First-principles data

hydroxylated α-Al2O3(0001) (15.3 bridging OH/nm²), N atom (in C12H30HfN3; bonded to 2 C and Hf; one of 3 alike) of the adsorbed product of the step O-H* + Hf(NEt2)4 → O-Hf(NEt2)3* + HNEt2, θ = 0.73 nm⁻²; r2SCAN ΔSCF on r2SCAN+rVV10 geometries (remark: not checked against measurements; the product may have lower forms); initial-state part of the N 1s shift (relative to N bonded to 2 C and Hf in gaseous Hf(NEt2)4) -0.80 eV
gaseous AlMe3(CO), name: carbonyltrimethylaluminium; binary-encounter-Bethe (BEB) theory on Hartree-Fock orbitals with an ωB97M-V threshold (remark: this method missed its lab check); peak total electron-impact ionisation cross-section 15.0 Å²
pristine aluminum (111) substrate, adsorbed product of the step WF6 → WF5* + F*, θ = 0.91 nm⁻²; r2SCAN on r2SCAN+rVV10 geometries (remark: the product may have lower forms); work function after adsorption 5.57 eV
N2O adsorbed on bare TiN(111), ending in Ti, coverage 1.08 per nm², reacted: split into N2 (on Ti) and O (on Ti), 1 N-O bond opened; r2SCAN+rVV10 (remark: this method missed its lab check; the slab's magnetism is unchecked; the slab's magnetism is probably much exaggerated; other products may be lower); reactive chemisorption energy, gas-phase reference (negative = exothermic) -9.54 eV
freestanding Hf0.5Zr0.5O2 membrane with (001) faces and 6 cation layers, derived from the monoclinic P21/c polymorph, Hf/Zr planar ordering, 2×1 surface supercell, bare, 2 Dy_Hf and 1 V_O per 53 Å² cell, dopants in the second cation layer at the face that was at the lower vacuum level before doping; PBEsol on r2SCAN+rVV10 geometries (remark: the same calculation in r2SCAN+rVV10 missed its lab check); E(Dy at site) − E(Dy at mid-film), negative if favorable -0.146 eV per Dy
rutile MgF2 (#136), Ru interstitial (Ru_i); DD-RSH-CAM; r_min(Ru–F), charge state q = -2 2.28 Å
As_Ni defect at a site 1.7 Å under the (100) surface of ferromagnetically ordered Ni; r2SCAN+rVV10 on rescaled rev-vdW-DF2 geometries (remark: the same calculation in rev-vdW-DF2 missed its lab check on pure metals); As_Ni defect formation energy with chemical potentials from gas-phase AsH3 minus 3/2 H2 for As and the ferromagnetic elemental solid for Ni -0.90 eV; segregation energy E_seg with respect to the same type of site at a depth of 5.2 Å (negative if this site is favoured) 0.19 eV
reaction of H2O2 with GeF3–OGe(OH)3 (model compound for GeO2) in water that cleaves the Ge–O linkage but not the reagent's O–O bond, associative attack at 1 molar etchant, with 3 more water molecules included explicitly; ωB97M-V/C-PCM//B3LYP-D4 (remark: this method missed its lab check); Gibbs energy of activation at 25 °C taken as the largest increase from the reactants or any preceding minimum on or off the reaction path 49.7 kJ mol⁻¹